With r²SCAN, we obtain for Re at the coincidence interface of Cu(111) with Si-terminated 3C-SiC(111) (substituting for Cu 1.0 Å from the interface plane, one solute atom per 0.72 nm², matched at 13:9 surface cells, rotated by 13.9°, SiC strained by -1.4% and -1.4%) (remark: not checked against measurements; an idealized interface, with no sites tried inside the SiC) a solute segregation energy, referenced to a substitutional site in bulk Cu (negative values favour segregation) of -1.15 eV. With r²SCAN, we obtain for interstitial Co in 4H-SiC (space group P63mc) (4H polytype, charge -1, atom: C with 4 Si at 1.81 to 1.95 Å and 1 Co at 2.02 Å, 2.0 Å from the defect) a C Bader charge q (ground state) of -2.67 e and a Bader charge difference Δq of C (defective minus pristine crystal) of 0.06 e. With HSE06 on r2SCAN geometries, we obtain for interstitial He at the 90° Shockley partial in Si (space group No. 227) (Burgers vector 1/6⟨112⟩, line along ⟨110⟩, glide plane (111), core structure: glide set, with the single-period reconstruction, one defect per 15.4 Å of line) (remark: the same calculation in r2SCAN missed its lab check; the clean core has a lower form, which was corrected for) a binding energy to the dislocation (positive = attractive) at a Fermi level 0.1 eV above the VBM of 0.38 eV and a binding energy to the dislocation (positive = attractive) at a Fermi level 0.98 eV above the VBM of 0.38 eV. With rev-vdW-DF2, we obtain for the band of the Hf-Cl stretch of Cl bonded to Hf (mixed with the antisymmetric Hf-O stretch of OH bonded to two Hf; Hf-O stretch of OH bonded to two Hf; 2 modes per cell) at the reacting site before the step O-H* + O-HfCl3* → (O)2HfCl2* + HCl (earlier: HfCl4 binds at O-H and loses Cl as HCl) on amorphous HfO2 with a surface OH density of 6.7 nm⁻² (A_cell = 1.2 nm²) (remark: one small patch, and a learned potential made the glass) an avg. bond length (stretching bonds) of 2.358 Å. With r²SCAN, we obtain for a chlorine–vacancy defect pair (Cl_O–V_Zr) in monoclinic ZrO2 (space group No. 14) (net charge -1, at the O lattice position having 3 Zr atoms 2.05 to 2.16 Å away) an atoms-in-molecules (AIM) charge of one oxygen atom 4.0 Å from the defect's center of -1.36 e and an atoms-in-molecules (AIM) charge of one oxygen atom 4.9 Å from the defect's center of -1.29 e. Calculations on B_Si close to the SiO2–Si(001) interface (in the silicon, 0.6 Å away from interface 1) with HISS (remark: one site in one model; shallow levels aren't counted) yield a thermodynamically stable charge state with the Fermi level at the Si valence band maximum of 0.00 e and a most stable charge state for a Fermi level at the Si conduction-band edge of -1 e. Calculations on water-induced Si–F bond scission in the Si(SiH3)3–F cluster model of post-halogen-etch Si in aqueous media (microsolvated by 2 additional waters, in pure water, associative channel) with r2SCAN-D4/SMD//B3LYP-D4 (remark: this method missed its lab check) yield a ΔG‡ at 25 °C (maximum rise in G from the reactants or any prior minimum) of 66.9 kJ/mol and a log10 of the per-bond transition state theory rate in s⁻¹ at 25 °C in pure H2O of 1.1. With dielectric-dependent r2SCAN hybrid on r2SCAN geometries, we obtain for C on Sb's site at the Al core of the 30° Shockley partial in AlSb (space group No. 216) (Burgers vector 1/6⟨112⟩, line along ⟨110⟩, glide plane (111), core structure: glide set, with its core atoms paired along the line, one defect per 17.5 Å of line) (remark: the same calculation in r2SCAN missed its lab check in Si; includes the potential of a charged line, which depends on the cell) a segregation energy to the dislocation for charge state -1, sign chosen so that positive means attraction of 0.32 eV. With HSE06, we obtain for a zirconium–hydrogen defect pair (Zr_La–H_i) in A-La2O3 (charge +1, spin 1/2, about C1 symmetry, nucleus: O with 1 Zr at 2.17 Å and 3 La at 2.48 to 2.57 Å, 2.52 Å from the atom with the most spin) (remark: this charge is never the stable one) an isotropic ¹⁷O HFCC of -10.4 MHz, a uniaxial hyperfine constant b of the oxygen-17 nucleus (A∥ = a + 2b) of -4.49 MHz, a CQ(¹⁷O) of -0.85 MHz, an asymmetry of the EFG tensor of 0.76, a site spin magnetisation (Voronoi-cell integration) of 0.034 electrons and a net s-electron spin within the atom's projector augmented-wave sphere of 0.001 electrons. With r²SCAN, we obtain for molybdenum substituting for titanium (Mo_Ti) in TiSi (space group No. 62) (remark: not checked against measurements) a solution energy of Mo relative to bulk Mo and bulk Ti of 1.06 eV. Calculations on magnesium- and hafnium-codoped wurtzite GaN, with 16.7% and 16.7% of cation sites occupied, respectively ((0001) epitaxial film, 0% biaxial strain, alloy modeled by one Ga32Mg8Hf8N48 SQS) with LDA (remark: not checked against measurements) yield a stiffened longitudinal acoustic velocity along c of 6.48 km s⁻¹. With harmonic transition-state theory on rev-vdW-DF2, we obtain for the reaction Ru(CH2CHCH2)2(cod)* → Ru(CH2CHCH2)(cod)* + CH2CHCH2* on Ru(0001) precovered with 1.9 CH2CHCH2 per nm² (1.59 nm² cell, cod: 1,5-cyclooctadiene) (remark: this method missed its lab check on clean surfaces' barriers; the path may rise further; a lower path may have been missed; only an estimate, as no saddle converged; may be too fast, as any rise to the separated fragments isn't counted) a log₁₀ of the forward rate constant kf (s⁻¹) at 200 °C of 9.6, a log₁₀ of the forward rate constant kf (s⁻¹) at 300 °C of 10.2 and a log₁₀ of the forward rate constant kf (s⁻¹) at 400 °C of 10.6. Calculations on an O atom (bonded to 2 In and 1 Ga; 2.70 Å from the defect) at interstitial H (charge -1; as H on metal; nearest metals In at 1.8 Å, Ga at 2.9 Å, Ga at 3.0 Å, Ga at 3.2 Å and Ga at 3.3 Å) in a-InGaO (In:Ga = 1:1) with r²SCAN (remark: such values missed their lab check; a learned potential made the glass; usually not the lowest form at this charge) yield a ¹⁷O quadrupolar coupling constant C_Q of 5.54 MHz and an asymmetry ηQ of the quadrupole coupling tensor of 0.59. Calculations on iron substituting for aluminum (Fe_Al) in wurtzite AlN (space group No. 186) (spin state with total moment 4 μB for defect charge +1 and 5 μB for defect charge 0) with HSE06 (remark: such values missed their lab check) yield an emission bandwidth at 0 K for electron capture by a center of charge +1 of 0.55 eV. With RPBE//r2SCAN+rVV10, we obtain for the reaction O-AlMeCl* + H2O → O-AlMe(OH)* + HCl (co-reactant's ligand exchange; following O-H* + AlMe2Cl → O-AlMeCl* + CH4; the grafted Al is bonded to one O and one OH of the surface) on α-cristobalite SiO2(101) with a single-silanol density of 4.9 nm⁻² (lateral cell size 1.63 nm²) (remark: r2SCAN+rVV10 missed its lab check on barriers; a higher saddle may lie on the way) an activation energy from the adsorbed state of 1.43 eV, an energy of the transition state with respect to the infinitely separated reactants of 0.61 eV and an Ea,rev, largest minimum-to-saddle rise of 0.56 eV. With PBEsol on r2SCAN geometries, we obtain for niobium substituting for silicon (Nb_Si) in Ti5Si3 (space group No. 193) (chemical potentials bounded by the elemental phases or spontaneous vacancy formation, competing compounds not considered) (remark: not checked against measurements) a dissolution energy of Nb from bulk Nb (Ti-rich) of 1.38 eV and a dissolution energy of Nb from bulk Nb (Si-rich) of 3.62 eV. With r²SCAN, we obtain for an In atom (bonded to 6 O; 2.88 Å from the defect) at interstitial H (charge +1; as a hydroxyl; nearest metals Zn at 2.3 Å, Zn at 2.4 Å, In at 2.6 Å, In at 2.8 Å and In at 2.9 Å) in amorphous In-Zn oxide (In:Zn = 1:3) (remark: not checked against measurements; a learned potential made the glass; without the cell's charged background, about 0.2 eV higher per unit of positive charge; with the core hole its sign may differ) an In 1s BE shift (initial state only) vs. mean In BE of the defect-free film of 0.01 eV and an initial-state In 1s core-level binding energy shift relative to the same atom in the defect-free structure of 0.34 eV. Calculations on H_i diffusion in TaN (space group No. 189) ((001) in-plane diffusion, the slowest direction, tunnelling not included) with RPBE + harmonic transition-state theory on rescaled r2SCAN geometries and vibrations (remark: not checked against measurements) yield a base-10 logarithm of the diffusivity D (m²/s) at 100 °C of -44.6, a base-10 logarithm of the diffusivity D (m²/s) at 400 °C of -27.1, a base-10 logarithm of the diffusivity D (m²/s) at 800 °C of -19.0 and a log10 of the diffusion pre-exponential factor D0 (m²/s) at 400 °C of -5.3. With optB86b-vdW on r2SCAN geometries, we obtain for Pt on Ni's site in NiSi2 (space group Fm-3m) (remark: not checked against measurements) a solution energy of Pt relative to bulk Pt and bulk Ni of 0.07 eV. Calculations on gaseous In(allyl)Me2 (name: (allyl)dimethylindium) with binary-encounter-Bethe (BEB) theory on Hartree-Fock orbitals with an ωB97M-V threshold (remark: this method missed its lab check) yield a peak electron-impact TICS of 17.7 Å². With LAK on r2SCAN geometries, we obtain for a Zn atom (bonded to 3 O and 1 H; to 4 O without the defect; 1.69 Å from the defect) at an O vacancy holding one H (charge +1; as H on metal; the missing O was bonded to 4 Zn; nearest metals Zn at 1.8 Å, Zn at 2.1 Å, Zn at 2.7 Å, Zn at 2.8 Å and Ga at 3.5 Å) in amorphous In-Ga-Zn-O (In:Ga:Zn = 1:3:6) (remark: such values missed their lab check; a learned potential made the glass) a C_Q(⁶⁷Zn) of -10.2 MHz. Calculations on Al on Zn's site next to a vacancy of In in InGaZnO4 (space group P2/m) (with its cations ordered, on the In site with 6 O neighbours at a mean 2.19 Å, net spin 2 μB at charge 0 and 1 μB at charge -1) with HSE06 (remark: one charge is never the lowest (negative U); the same atoms are lower as another defect; the spin is unsure; the carrier changes its orbital on the way; from an extrapolated curve; such barriers missed their lab check, and real ones can be far lower) yield a classical electron capture barrier at charge 0 from the configuration coordinate diagram of 0.14 eV, a Marcus electron-capture barrier, q = 0 of 0.22 eV, a classical barrier to hole trapping by the defect in charge state -1, from configuration-coordinate curves of 0.04 eV and a Marcus barrier for hole capture in charge state -1 of 0.04 eV. With HSE06, we obtain for an O vacancy near the amorphous SiO2/β-Ga2O3(-201) interface (1.0 Å from interface 1 on the β-Ga2O3 side, 3-fold Ga-coordinated site) (remark: one site in one model; this method missed its lab check) a (+2/0) charge-state transition level above the valence-band edge of β-Ga2O3 of 2.45 eV, a transition level below conduction band of β-Ga2O3 (+2/0) of 1.74 eV, a +2/0 CTL referenced to the VBM of amorphous SiO2 of 3.31 eV and a conduction band minimum of amorphous SiO2 minus the (+2/0) charge transition level of 4.16 eV. With r2SCAN-D4//ωB97X-D3(BJ), we obtain for the product complex of the gas-phase ligand exchange Mo(CH2CHCH2)Cp(CO)2 + SiH2I2 → MoCpI(CO)2 + SiH2ICH2CHCH2 (singlet) (remark: not checked against measurements) a H_rel (298 K, separated reactants as zero) of -15.2 kJ/mol.